## GePd₃Si₂Ti₂Zr in Cm, No. 8
r2SCAN results
remark: doubtful
CBM effective mass: 1.02 m_e

## Sr₄InAu₃N₄ (strontium indium gold nitride) in I4mm, No. 107
PBEsol results
formation energy: -0.32 eV atom⁻¹

## ordered Zr₀.₂Ti₀.₈S₂ in P3̄m1, No. 164, As substitutional on S (site 3 of 5), 1 in 30
rVV10 results
average DOS within approximately ±0.4 eV of the Fermi level: 0.308 states/eV per atom

## Sc₃RhGa₃Si₂ (scandium rhodium gallium silicide) in P6̄2m, No. 189
PET-OMat-S (machine-learned potential) results
G_Hill: 59.39 GPa
modulus of elasticity (Hill average): 149.5 GPa
single-crystal elastic constant C11: 166.1 GPa
single-crystal elastic constant C12: 61.63 GPa
single-crystal elastic constant C13: 75.56 GPa
single-crystal elastic constant C33: 172.8 GPa

## AsBi₃Se₂(010) surface in C2/c, No. 15, 6.9 Å film
r2SCAN results
E_surf: 0.39 J/m²

## intermetallic VNi₅In in P4/mmm, No. 123, neutral In-on-vanadium antisite, 28-atom cell
r2SCAN results
average nearest-neighbor outward relaxation at the defect site: 0.086 Å
maximum host-atom displacement: 0.096 Å

## intermetallic Pt₄Pd₃Ni in C2/m, No. 12, neutral Ni-on-Pt antisite (next to 1 Ni, 7 Pd and 4 Pt), 32-atom cell
r2SCAN results
average DOS within approximately ±0.4 eV of the Fermi level: 1.175 states/eV per atom
DOS spin polarization near E_F: -27.39 %
total magnetic moment per cell: 13.16 μ_B
highest spin moment of any atom: 1.174 μ_B

## Zr₆ZnN (zirconium zinc nitride) in P1̄, No. 2
r2SCAN results
cell parameter a: 5.089 Å
unit-cell parameter b: 5.784 Å
unit-cell parameter c: 5.924 Å

## FrVTe₂ (francium vanadium telluride) in C2/c, No. 15, (001) facet, 5.6 Å film
PBEsol results
highest spin moment of any atom: 1.974 μ_B

## Ag₃GeSi₂Y₃(101̄0) surface in P6̄2m, No. 189, 6.0 Å film
HSE06 results
calculated E_gap: 0.00 eV

## intermetallic ScIr₂Ga₇ in Fmmm, No. 69, Hg substitutional on Ga (4-fold site), 1 in 21
r2SCAN+SOC results
remark: doubtful: it includes the strain energy of another functional's geometry
substitutional energy: 0.97 eV

## ordered Ba₀.₅Ca₁.₅Ag₂SeTeF₂ in I4mm, No. 107
optB88-vdW results
remark: doubtful: it includes the strain energy of another functional's geometry
formation energy: -2.17 eV atom⁻¹

## intermetallic Sc₄PtIn₃ in P4/mmm, No. 123, neutral vacancy on the Sc sublattice (12-fold site), 32-atom cell, from the pure elements
r2SCAN results
remark: doubtful
energy of formation: 1.35 eV

## BaSr4Ca in P4/mmm, (101) surface, 13.3 Å film
LDA results
electron work function: 2.64 eV

## HfTiSi (hafnium titanium silicide) in P6̄2m, No. 189
PBEsol results
B_0: 153 GPa

## YRuSi in P4/nmm, (100) surface, 6.2 Å film
r2SCAN results
average nearest-neighbor distance: 2.548 Å
height difference between the highest and lowest nuclei in the film: 4.366 Å
minimum interatomic distance: 2.397 Å

## Cs2KVCl6 in Fm-3m
HSE06 results
highest spin moment of any atom: 1.872 μ_B

## BaNbO₈P₂ in C2/m, No. 12
HSE06 results
average DOS within approximately ±0.4 eV of the Fermi level: 0.176 states/eV per atom

## YPd₄P₂ (yttrium palladium phosphide) in P4₂/mnm, No. 136, neutral vacancy on the P sublattice, 28-atom cell, from the pure elements
PET-OMat-S (machine-learned potential) results
energy of formation: 1.92 eV

## BS₂SeY₄ in Cmmm, No. 65
HSEsol results
average DOS within approximately ±0.4 eV of the Fermi level: 0.217 states/eV per atom
G_Hill: 66.36 GPa
modulus of elasticity (Hill average): 160.9 GPa
highest zone-center phonon frequency of the computed cell: 466.5 1/cm
enthalpy of mixing ΔH_mix from the Cmmm end members Y₄BSe₃ and Y₄BS₃: -22.01 meV atom⁻¹
ν (Hill average): 0.212

## Cs2Sr2PAs in P4mm
HSE06 results
calculated width of the largest electronic gap close to E_F: 1.733 eV
calculated energy of the lowest unoccupied state relative to the highest occupied state: 1.733 eV

## intermetallic Pt₃Cu(110) surface in P4/mmm, No. 123, 5.8 Å film
r2SCAN results
electron work function: 5.43 eV

## ordered Sn₀.₅Ge₀.₅Se₀.₅Te₀.₅ in P3m1, No. 156
HISS results
calculated width of the largest electronic gap close to E_F: 0.623 eV
calculated energy of the lowest unoccupied state relative to the highest occupied state: 0.623 eV

## Hf4SnS7Se3 in P3m1, neutral Hf vacancy (site 3 of 4), 45-atom cell, from the pure elements
HSE06+D3(BJ) results
remark: doubtful: it includes the strain energy of another functional's geometry
energy of formation: 7.81 eV

## Ca₃MgO₁₂ (calcium magnesium oxide) in C2, No. 5
r2SCAN results
m_h* (harmonic average over directions): 2.385 m_e
enthalpy of mixing ΔH_mix from the Aea2 end members CaO₃ and MgO₃: -6.226 meV atom⁻¹

## LaYCu2O2Te2 in P4mm, neutral La vacancy, 32-atom cell
vdW-DF-cx results
calculated width of the largest electronic gap close to E_F: 1.286 eV
calculated energy of the lowest unoccupied state relative to the highest occupied state: 0.000 eV

## Ti6C2O in P42/mnm
HSE06 results
average DOS within approximately ±0.4 eV of the Fermi level: 0.372 states/eV per atom

## intermetallic Zr₂Zn₃(001) surface in Cmcm, No. 63, 8.4 Å film
LDA results
electron work function: 3.50 eV

## SbSe₂ in C2/m, No. 12, 2D sheet, 1 layer
rev-vdW-DF2 results
CBM effective mass: 0.32 m_e

## HfZr₃NbN₅ (hafnium zirconium niobium nitride) in I4mm, No. 107, neutral C interstitial, 50-atom cell
r2SCAN results
maximum host-atom displacement: 0.274 Å

## Ca₂AuN (calcium gold nitride) in Cmcm, No. 63
r2SCAN+D4 results
remark: doubtful: it includes the strain energy of another functional's geometry
formation energy: -0.93 eV atom⁻¹

## Ir3Zn in I4/mmm, (100) surface, 7.6 Å film
PBEsol results
average DOS within approximately ±0.2 eV of the Fermi level: 0.969 states/eV per atom